When In2Ga2GeO8 [C2/m] (-3% biaxial strain in the (001) plane) is calculated with DFT (PBEsol) (remark: doubtful), the hole effective mass (harmonic mean over directions) is 4.081 m_e. We ran HISS on C4H10 [P21/c] (remark: doubtful) and found that its hole effective mass (harmonic mean over directions) is 3.101 m_e. We ran r2SCAN+D3(BJ) on triclinic C₄H₅N₃O₅ [P-1, No. 2] (remark: doubtful) and found that its hole effective mass (harmonic mean over directions) is 3.474 m_e. We ran GLLB-SC on orthorhombic AlAsO₄ [C222₁, No. 20] (under biaxial strain of -1% in the (001) plane) and found that its hole effective mass (harmonic mean over directions) is 3.166 m_e.